Compound & Space group & System & Theory & Result \\
\hline
SrIn2O4 & Pnma & Cr on In's site & the study of a defect (r2SCAN, against HSE06's band edges) & defect formation energy at mid-gap under the most favorable growth conditions 0.32 eV \\
tetragonal AlGaCu$_{2}$S$_{4}$ & I$\bar{4}$ & Fe interstitial & the study of a defect (r2SCAN, against HSE06's band edges) & defect formation energy at mid-gap under the most favorable growth conditions 2.60 eV; ΔE$_{f}$ of the interstitial (E$_{F}$ at mid-gap, μ of the pure element) 2.60 eV \\
monoclinic Be$_{2}$Si$_{2}$As$_{3}$P & C2 & Li-on-Be substitution & the study of a defect (r2SCAN, against HSE06's band edges) & defect formation energy at mid-gap under the most favorable growth conditions 0.84 eV \\
monoclinic PtPbBr$_{6}$ & C2/c & Bi-on-Pt substitution & the study of a defect (r2SCAN+rVV10, against HSE06's band edges) & defect formation energy at mid-gap under the most favorable growth conditions 0.95 eV \\
rhombohedral BiLaO$_{3}$ & R3c & Fe-on-Bi substitution & the study of a defect (r2SCAN, against HSE06's band edges) & defect formation energy at mid-gap under the most favorable growth conditions 1.77 eV \\
cubic CdMg$_{3}$Te$_{4}$ & P$\bar{4}$3m & Li interstitial & the study of a defect (r2SCAN+rVV10, against HSE06's band edges) & defect formation energy at mid-gap under the most favorable growth conditions 0.26 eV; ΔE$_{f}$ of the interstitial (E$_{F}$ at mid-gap, μ of the pure element) -0.99 eV \\
rhombohedral NbTaLi$_{2}$O$_{6}$ & R3 & Li on the Ta site & the study of a defect (r2SCAN, against HSE06's band edges) & defect formation energy at mid-gap under the most favorable growth conditions 2.91 eV \\
pyrite-type GeN2 & Pa-3 & Mg on Ge's site & the study of a defect (r2SCAN, against HSE06's band edges, with one trapped carrier's self-interaction removed) & defect formation energy at mid-gap under the most favorable growth conditions -0.23 eV \\
stannite ZnCu$_{2}$SiTe$_{4}$ & - & F interstitial & the study of a defect (r2SCAN+rVV10, against HSE06's band edges) & defect formation energy at mid-gap under the most favorable growth conditions 1.32 eV; ΔE$_{f}$ of the interstitial (E$_{F}$ at mid-gap, μ of the pure element) -2.92 eV \\
monoclinic MgAg$_{2}$GeSe$_{4}$ & Pc & H interstitial & the study of a defect (r2SCAN+rVV10, against HSE06's band edges) & defect formation energy at mid-gap under the most favorable growth conditions 1.40 eV \\
monoclinic CdAg$_{2}$SiTeSe$_{3}$ & Cm & Ga interstitial & the study of a defect (r2SCAN+rVV10, against HSE06's band edges) & defect formation energy at mid-gap under the most favorable growth conditions 1.95 eV; ΔE$_{f}$ of the interstitial (E$_{F}$ at mid-gap, μ of the pure element) 1.19 eV \\
tetragonal Al$_{2}$SbP & I$\bar{4}$2d & N interstitial & the study of a defect (r2SCAN, against HSE06's band edges) & defect formation energy at mid-gap under the most favorable growth conditions 3.54 eV; ΔE$_{f}$ of the interstitial (E$_{F}$ at mid-gap, μ of the pure element) 0.82 eV \\
Mg4Nb2O9 & P-3c1 & interstitial Au & the study of a defect (r2SCAN, against HSE06's band edges) & defect formation energy at mid-gap under the most favorable growth conditions 4.52 eV; gold interstitial defect formation energy relative to the pure element, with the Fermi level at midgap 4.52 eV \\
Y3BiO6 & R-3 & Sr on Y's site & the study of a defect (r2SCAN, against HSE06's band edges, with one trapped carrier's self-interaction removed) & defect formation energy at mid-gap under the most favorable growth conditions -0.97 eV \\
Ba2CaO3 & P-3m1 & interstitial Cu & the study of a defect (r2SCAN, against HSE06's band edges) & defect formation energy at mid-gap under the most favorable growth conditions 1.73 eV; ΔE$_{f}$ of the interstitial (E$_{F}$ at mid-gap, μ of the pure element) 1.73 eV \\
monoclinic Sn$_{2}$Cd$_{2}$SbAs$_{3}$ & C2 & Ag interstitial & the study of a defect (r2SCAN+rVV10, against HSE06's band edges) & defect formation energy at mid-gap under the most favorable growth conditions 0.77 eV; ΔE$_{f}$ of the interstitial (E$_{F}$ at mid-gap, μ of the pure element) 0.76 eV \\
trigonal AcH$_{2}$I & P$\bar{3}$m1 & Se-on-I substitution & the study of a defect (r2SCAN+rVV10, against HSE06's band edges) & defect formation energy at mid-gap under the most favorable growth conditions 2.69 eV \\
monoclinic W$_{2}$InNaO$_{8}$ & P2/c & N-on-O substitution & the study of a defect (r2SCAN, against HSE06's band edges) & defect formation energy at mid-gap under the most favorable growth conditions 2.36 eV \\
triclinic SnIn$_{5}$Sb$_{3}$Te & P1 & Cl interstitial & the study of a defect (r2SCAN+rVV10, against HSE06's band edges) & defect formation energy at mid-gap under the most favorable growth conditions 1.31 eV; ΔE$_{f}$ of the interstitial (E$_{F}$ at mid-gap, μ of the pure element) -0.71 eV \\
orthorhombic Si$_{2}$ON$_{2}$ & Cmc2$_{1}$ & F interstitial & the study of a defect (r2SCAN, against HSE06's band edges) & defect formation energy at mid-gap under the most favorable growth conditions 1.83 eV; ΔE$_{f}$ of the interstitial (E$_{F}$ at mid-gap, μ of the pure element) -2.00 eV \\
orthorhombic GeO & P2$_{1}$2$_{1}$2$_{1}$ & S interstitial & the study of a defect (r2SCAN, against HSE06's band edges) & defect formation energy at mid-gap under the most favorable growth conditions 1.92 eV; ΔE$_{f}$ of the interstitial (E$_{F}$ at mid-gap, μ of the pure element) 1.32 eV \\
cubic In$_{4}$As$_{3}$P & P$\bar{4}$3m & H interstitial & the study of a defect (r2SCAN+rVV10, against HSE06's band edges) & defect formation energy at mid-gap under the most favorable growth conditions 1.31 eV \\
SrCa3O4 & Pm-3m & interstitial F & the study of a defect (r2SCAN, against HSE06's band edges) & defect formation energy at mid-gap under the most favorable growth conditions 1.86 eV; ΔE$_{f}$ of the interstitial (E$_{F}$ at mid-gap, μ of the pure element) -2.08 eV \\
GaAl3N4 & Pm & Cr on Ga's site & the study of a defect (r2SCAN, against HSE06's band edges) & defect formation energy at mid-gap under the most favorable growth conditions 1.34 eV \\
Ca3MgO4 & Cmmm & interstitial F & the study of a defect (r2SCAN, against HSE06's band edges) & defect formation energy at mid-gap under the most favorable growth conditions 1.82 eV; ΔE$_{f}$ of the interstitial (E$_{F}$ at mid-gap, μ of the pure element) -1.88 eV \\
orthorhombic AlIn$_{2}$N$_{3}$ & Cmc2$_{1}$ & Pd-on-Al substitution & the study of a defect (r2SCAN, against HSE06's band edges) & defect formation energy at mid-gap under the most favorable growth conditions 5.55 eV \\
Ca3GeO & Pnma & Mn on Ca's site & the study of a defect (r2SCAN, against HSE06's band edges) & defect formation energy at mid-gap under the most favorable growth conditions 1.43 eV; formation energy of the defect on its preferred site (Fermi level at midgap, most favourable chemical potentials) 1.42 eV \\
tetragonal PbS$_{2}$ & I4/mcm & H interstitial & the study of a defect (r2SCAN, against HSE06's band edges) & defect formation energy at mid-gap under the most favorable growth conditions 1.56 eV \\
MgTe & F-43m & Sb on Te's site & the study of a defect (r2SCAN+rVV10, against HSE06's band edges) & defect formation energy at mid-gap under the most favorable growth conditions 0.86 eV \\
α-Mo$_{3}$Bi$_{2}$O$_{12}$ & - & Na interstitial & the study of a defect (r2SCAN, against HSE06's band edges, with one trapped carrier's self-interaction removed) & defect formation energy at mid-gap under the most favorable growth conditions -0.27 eV; ΔE$_{f}$ of the interstitial (E$_{F}$ at mid-gap, μ of the pure element) -3.65 eV \\
tetragonal ZnCN$_{2}$ & I$\bar{4}$2d & Mg interstitial & the study of a defect (r2SCAN, against HSE06's band edges) & defect formation energy at mid-gap under the most favorable growth conditions 2.44 eV; ΔE$_{f}$ of the interstitial (E$_{F}$ at mid-gap, μ of the pure element) 0.02 eV \\
Mg2CdSeS2 & Cmc21 & interstitial C & the study of a defect (r2SCAN+rVV10, against HSE06's band edges) & defect formation energy at mid-gap under the most favorable growth conditions 5.17 eV; ΔE$_{f}$ of the interstitial (E$_{F}$ at mid-gap, μ of the pure element) 5.17 eV \\